When Gd2Pt3Si2 (space group Pbam) is calculated with PBE+U, the unit cell dimension a is 6.779 angstrom, the lattice constant b is 8.974 angstrom and the lattice parameter c is 4.216 angstrom. When CsTe2Se6 (space group R-3m) is calculated with MACE-MPA-0 (machine-learned potential), the C44 is 2.22 GPa, the ν (Hill average) is 0.400, the longitudinal sound velocity v_l (polycrystalline) is 2.314 km/s, the isotropic aggregate V_S is 0.944 km/s and the θ_D from the mean sound velocity is 96.33 K. We ran PBEsol on InScO3 (space group P63/mmc) (on the lattice of InGaO3) and found that its calculated smallest direct gap is 2.932 eV. When AlBGaN3 (space group P3m1) (under 5 GPa pressure) is calculated with PBE, the electron effective mass m* is 0.41 m₀.